Computed values

We ran optB88-vdW//rev-vdW-DF2 on Ru(C6H6)(chd) adsorbed on Al-terminated RuAl(100) precovered with 4.3 C2H5 per nm² (1.61 nm² cell, chd: 1,3-cyclohexadiene) (remark: the same calculation in rev-vdW-DF2 missed its lab check on clean surfaces) and found that its adsorption energy, with more negative values meaning stronger binding is -0.74 eV and its ΔΔE_ads vs. clean surface (positive = weaker binding) is 0.01 eV.
We ran optB88-vdW//rev-vdW-DF2 on Ru(Me-amd)2(CO)2 adsorbed on Ru(0001) precovered with 7.5 O per nm² (1.59 nm² cell, Me-amd: N,N'-dimethylacetamidinate) (remark: the same calculation in rev-vdW-DF2 missed its lab check on clean surfaces) and found that its adsorption energy, with more negative values meaning stronger binding is -3.46 eV and its ΔΔE_ads vs. clean surface (positive = weaker binding) is 1.15 eV.
We ran optB88-vdW//rev-vdW-DF2 on Mo((CH3)3CN)2Cl2 adsorbed on Mo(110) precovered with 11.4 O per nm² (cell cross-section 1.75 nm^2) (remark: the same calculation in rev-vdW-DF2 missed its lab check on clean surfaces; the layer rearranges into a higher form than its reference, and a lower one may exist; it may split as it lands; the layer has a lower arrangement that the search missed) and found that its adsorption energy, with more negative values meaning stronger binding is -2.02 eV.
We ran optB88-vdW//rev-vdW-DF2 on atomic Br on NbSi2(10-12), Si termination, precovered by 15.6 Si per nm² (cell cross-section 1.53 nm^2) (remark: the same calculation in rev-vdW-DF2 missed its lab check on clean surfaces; the surface itself rearranges; the layer rearranges into a lower form than its reference; an adsorbed state may be short-lived; the layer has a lower arrangement that the search missed; the layer is metastable) and found that its adsorption energy, with more negative values meaning stronger binding is -3.24 eV and its ΔΔE_ads vs. clean surface (positive = weaker binding) is -0.02 eV.
When Rh(EtCp)(cod) adsorbed on Rh(211) precovered with 1.1 (EtCp) per nm² (1.78 nm² cell, cod: 1,5-cyclooctadiene) is calculated with optB88-vdW//rev-vdW-DF2 (remark: the same calculation in rev-vdW-DF2 missed its lab check on clean surfaces; an adsorbate's ring lies on the surface, and has nearly left its metal), the adsorption energy, with more negative values meaning stronger binding is -2.81 eV.
When Cl2 on amorphous HfO2 (6.7 F per nm²) (molecular adsorption, coverage 0.84 nm⁻²) is calculated with HSE06-D3//r2SCAN+rVV10 (remark: not checked against measurements; one small patch, and a learned potential made the glass; the surface is metastable, as it has a lower form), the Ead (negative values indicate attraction to the surface) is -0.62 eV.
We ran optB88-vdW//rev-vdW-DF2 on (CH3)3CNH2 on Ir(111) with 2.5 Me-amd nm⁻² preadsorbed (1.61 nm² cell, Me-amd: N,N'-dimethylacetamidinate) (remark: the same calculation in rev-vdW-DF2 missed its lab check on clean surfaces) and found that its adsorption energy, with more negative values meaning stronger binding is -1.16 eV.
When WF6 adsorbed on hydroxylated α-Al2O3(0001), with 5.1 terminal OH and 5.1 bridging OH per nm² (coverage 0.73 per nm², intact) is calculated with rev-vdW-DF2//r2SCAN+rVV10 (remark: not checked against measurements; at best metastable, as a reacted form is lower in r2SCAN+rVV10), the Ead (negative values indicate attraction to the surface) is -0.80 eV.
We ran RPBE//rev-vdW-DF2 on SiCl3CH2CHCH2 adsorbed on the (010) surface of NiSi with mixed Ni/Si termination (lattice parameters b < a < c) (remark: the same calculation in rev-vdW-DF2 missed its lab check) and found that its adsorption energy, with more negative values meaning stronger binding is -0.70 eV and its ΔE_form (ref. CH4(g), SiH4(g), HCl(g), H2(g)) is 0.42 eV.
When hexafluorobutadiene adsorbed on Si0.5Ge0.5(100), with OH on each dimer's Si and H on its Ge, on alternate sides of the row (coverage 0.82 per nm², intact) is calculated with ωB97M-V//r2SCAN+rVV10 (remark: not checked against measurements; one random arrangement of the alloy; at best metastable, as a reacted form is lower in r2SCAN+rVV10), the Ead (negative values indicate attraction to the surface) is -0.50 eV.
When SiH3(NMe2) adsorbed on AlN(10-10), with one OH on each top Al and one H on each top N (molecular adsorption, coverage 1.08 nm⁻²) is calculated with HSE06-D3//r2SCAN+rVV10 (remark: not checked against measurements; the surface is metastable, as it has a lower form), the Ead (negative values indicate attraction to the surface) is -0.60 eV.
We ran rev-vdW-DF2 on adsorbed H2 on θ-CuAl2(101) with mixed Al/Cu termination (remark: this method missed its lab check) and found that its adsorption energy, with more negative values meaning stronger binding is -0.04 eV.
We ran rev-vdW-DF2 on the F adatom on C-precovered, Al-terminated Al3Ta(110) (8.6 C/nm²) (cell cross-section 1.4 nm^2) (remark: this method missed its lab check on clean surfaces; the surface itself rearranges; the layer rearranges into a lower form than its reference; an adsorbed state may be short-lived; the layer has a lower arrangement that the search missed; may include a further rebuilding of the surface) and found that its adsorption energy, with more negative values meaning stronger binding is -6.58 eV.
When AlMe2(OiPr) adsorbed on fluorinated rutile SnO2(110), with 4.7 terminal F and 4.7 bridging F per nm² (molecular adsorption, coverage 0.78 nm⁻²) is calculated with r2SCAN+rVV10 (remark: not checked against measurements; the gap nearly closes, so it's sensitive to the cell and method; depends on the slab's thickness; counts from the monomer, though the vapour can be largely dimers; at best metastable, as a reacted form is lower in r2SCAN+rVV10), the Ead (negative values indicate attraction to the surface) is -1.81 eV.
When NF3 on β-Ga2O3(010) with a fluorinated surface of 2.9 terminal and 8.7 bridging F per nm² (molecular adsorption, coverage 0.73 nm⁻²) is calculated with RPBE-D3//r2SCAN+rVV10 (remark: not checked against measurements; the surface is metastable, as it has a lower form), the Ead (negative values indicate attraction to the surface) is -0.10 eV.
We ran rev-vdW-DF2 on atomic Cl coadsorbed with a pre-existing N(CH3)2 adlayer (3.5 nm⁻²) on Si-terminated NiSi2(111) (cell cross-section 1.15 nm^2) (remark: this method missed its lab check on clean surfaces) and found that its adsorption energy, with more negative values meaning stronger binding is -3.42 eV and its ΔΔE_ads vs. clean surface (positive = weaker binding) is 0.15 eV.
When NiCp(NO) adsorbed on Al/Ni-terminated NiAl(110) precovered with 22.4 Ni per nm² (cell cross-section 0.94 nm^2) is calculated with rev-vdW-DF2 (remark: this method missed its lab check on clean surfaces; the surface itself rearranges; the layer rearranges into a higher form than its reference, and a lower one may exist; an adsorbed state may be short-lived), the adsorption energy, with more negative values meaning stronger binding is -3.51 eV.
We ran r2SCAN+rVV10 on InMe3 adsorbed on Pt(111), with a quarter layer of O in fcc hollows (2×2) (molecular adsorption, coverage 0.94 nm⁻²) (remark: not checked against measurements; at best metastable, as a reacted form is lower in r2SCAN+rVV10) and found that its Ead (negative values indicate attraction to the surface) is -1.14 eV.
When SiCl4 adsorbed on Si-terminated CoSi2(111) precovered with 1.8 PF3 per nm² (1.12 nm² cell) is calculated with rev-vdW-DF2 (remark: this method missed its lab check on clean surfaces), the adsorption energy, with more negative values meaning stronger binding is -0.49 eV and the ΔΔE_ads vs. clean surface (positive = weaker binding) is -0.09 eV.
When Si2H6 on TaSi2(10-12) with Si termination and an F precoverage of 15.7 per nm² (cell cross-section 1.53 nm^2) is calculated with RPBE//rev-vdW-DF2 (remark: the same calculation in rev-vdW-DF2 missed its lab check on clean surfaces; the surface itself rearranges; the layer rearranges into a lower form than its reference; it may split as it lands; the layer has a lower arrangement that the search missed; the search may have missed a lower arrangement of the layer; may include a further rebuilding of the surface), the adsorption energy, with more negative values meaning stronger binding is 0.30 eV.
When B2H6 adsorbed on bare In0.5Ga0.5As(110) (coverage 0.69 per nm², intact) is calculated with rev-vdW-DF2//r2SCAN+rVV10 (remark: the same calculation in r2SCAN+rVV10 missed its lab check; the alloy is an ordered stand-in), the Ead (negative values indicate attraction to the surface) is -0.28 eV.
We ran RPBE//rev-vdW-DF2 on adsorbed H2 on the Ni-terminated δ-phase Ni2Si(100) slab (lattice parameters b < a < c) with a preadsorbed SiCl coverage of 5.7 nm⁻² (cell cross-section 1.05 nm^2) (remark: the same calculation in rev-vdW-DF2 missed its lab check on clean surfaces) and found that its adsorption energy, with more negative values meaning stronger binding is -0.05 eV and its ΔΔE_ads vs. clean surface (positive = weaker binding) is 0.32 eV.
We ran ωB97M-V//r2SCAN+rVV10 on Ta(NtBu)(NEt2)3 adsorbed on a free monolayer of h-BN (coverage 0.74 per nm², intact) (remark: not checked against measurements) and found that its Ead (negative values indicate attraction to the surface) is -1.16 eV.
When atomic Cl on the (110) facet of RhAl terminated by both Al and Rh, precovered with 6.9 Al(CH3) per square nanometre (cell cross-section 1.01 nm^2) is calculated with RPBE//rev-vdW-DF2 (remark: the same calculation in rev-vdW-DF2 missed its lab check on clean surfaces; the layer rearranges into a higher form than its reference, and a lower one may exist), the adsorption energy, with more negative values meaning stronger binding is -2.07 eV and the ΔΔE_ads vs. clean surface (positive = weaker binding) is 0.94 eV.
When Si3H8 on Mo3Si(110) with Si termination and an Br precoverage of 7.4 per nm² (cell cross-section 1.35 nm^2) is calculated with RPBE//rev-vdW-DF2 (remark: the same calculation in rev-vdW-DF2 missed its lab check on clean surfaces; it may split as it lands), the adsorption energy, with more negative values meaning stronger binding is 0.24 eV.
We ran HSE06-D3//r2SCAN+rVV10 on BuSH adsorbed on bare monoclinic ZrO2(-111) (molecular adsorption, coverage 0.75 nm⁻²) (remark: not checked against measurements; at best metastable, as a reacted form is lower in r2SCAN+rVV10) and found that its Ead (negative values indicate attraction to the surface) is -1.40 eV.
When cyclo[CH2CH2CH2CHCH] adsorbed on Al/Cu-terminated η2-CuAl(001) (axes b < c < a) is calculated with optB88-vdW//rev-vdW-DF2 (remark: the same calculation in rev-vdW-DF2 missed its lab check), the adsorption energy, with more negative values meaning stronger binding is -1.43 eV and the formation energy relative to CH4(g) and H2(g) is 3.37 eV.
We ran r2SCAN+rVV10//rev-vdW-DF2 on AlCl3 adsorbed on Al-terminated γ-TiAl(110) precovered with 3.7 CH3CH(CH3)O per nm² (cell cross-section 1.37 nm^2) (remark: the same calculation in rev-vdW-DF2 missed its lab check on clean surfaces; the layer rearranges into a higher form than its reference, and a lower one may exist; an adsorbed state may be short-lived; the search may have missed a lower arrangement of the layer; the slab's lower magnetic state isn't used) and found that its adsorption energy, with more negative values meaning stronger binding is -1.89 eV and its ΔΔE_ads vs. clean surface (positive = weaker binding) is 0.23 eV.
We ran ωB97M-V//r2SCAN+rVV10 on acetic acid adsorbed on amorphous Ta2O5 with 4.7 OH per nm² (molecular adsorption, coverage 0.79 nm⁻²) (remark: not checked against measurements; one small patch, and a learned potential made the glass; the surface is metastable, as it has a lower form; at best metastable, as a reacted form is lower in r2SCAN+rVV10) and found that its Ead (negative values indicate attraction to the surface) is -1.31 eV.
When PH3 adsorbed on hydroxylated tetragonal SrTiO3(001), SrO-ended, with 3.3 OH that bridge two Sr and 3.3 lattice OH per nm² (coverage 0.83 per nm², intact) is calculated with RPBE-D3//r2SCAN+rVV10 (remark: not checked against measurements; the real surface's reconstruction is left out; the surface is metastable, as it has a lower form), the Ead (negative values indicate attraction to the surface) is -0.40 eV.
We ran r2SCAN+rVV10 on the NH2 + bare WC(0001) (W-terminated) system (molecular adsorption, coverage 1.14 nm⁻²) (remark: this method missed its lab check; at best metastable, as a reacted form is lower in r2SCAN+rVV10) and found that its Ead (negative values indicate attraction to the surface) is -4.00 eV.
We ran r2SCAN+rVV10 on atomic N adsorbed on fluorinated wurtzite ZnO(0001), with 5.6 bridging F per nm² (coverage of 0.92 × 10¹⁴ cm⁻²) (remark: not checked against measurements; the slab has an unscreened polarization field; a bond of the surface opens) and found that its Ead (negative values indicate attraction to the surface) is -1.79 eV and its Ead referenced to 0.5 N2 is 3.00 eV.